[r²SCAN+rVV10] Pbcn Hf0.5Zr0.5O2 (100) slab in vacuum (4 cation layers), indexed on a 4.9 × 5.7 × 5.2 Å cell, Hf and Zr in alternate planes, bare (remark: not checked against measurements; the k-mesh can miss a band edge): electron affinity (EA) based on the bulk conduction band edge, averaged over the top and bottom surfaces = 2.78 eV
[r²SCAN+rVV10] free-standing (110) slab of tetragonal (P42/nmc) ZrO2 with 4 cation layers, indexed on a 3.6 × 3.6 × 5.2 Å cell, in-plane lattice relaxed, with areas as cut, bare, held to its symmetry (remark: not checked against measurements; keeps its phase only while its symmetry is held; the k-mesh can miss a band edge): electron affinity (EA) based on the bulk conduction band edge, averaged over the top and bottom surfaces = 3.69 eV
[r²SCAN+rVV10] isolated slab with 8 metal-atom layers built from bulk ferroelectric Pca21 HfO2 in the (011) orientation, polar axis c, at -3% biaxial strain, with 1 × (OH⁻ added on the positive face and H⁺ added on the negative face) per 35 Å² cell (remark: not checked against measurements; it may have no barrier to the lower form; sensitive to the arrangement of H; only metastable; the k-mesh can miss a band edge): EA (bulk band edge, positive polar face) = 2.24 eV, bulk-referenced electron affinity (negative polarization face) = 1.57 eV
[one-shot HSE06 on r²SCAN+rVV10 orbitals and geometries] freestanding anatase (I41/amd) TiO2 (112) slab with 3 cation layers, bare (remark: not checked against measurements; one-shot gaps come out too wide in this compound; the k-mesh can miss a band edge): mean of the top- and bottom-surface EAs = 4.33 eV, calculated band gap (counting any surface states) = 4.6 eV